Simulation summary

Crystal & Symmetry & System & Theory & Result \\
\hline
Cd2AsCl & P3m1 & (11-20) surface, 4.5 Å film & r2SCAN+D3(BJ) & electron affinity 3.6 eV \\
rutile chromium(IV) oxide(100) surface & - & 11.0 Å thick & GGA-PBEsol & work function 6.0 eV \\
hexagonal C2SiZr & P6_3mc, hexagonal & - & r2SCAN meta-GGA & volume per atom 13 A^3/atom \\
Ti & Fm-3m & - & revTPSS & DOS near E_F (about ±0.4 eV) 1.656 states/eV per atom \\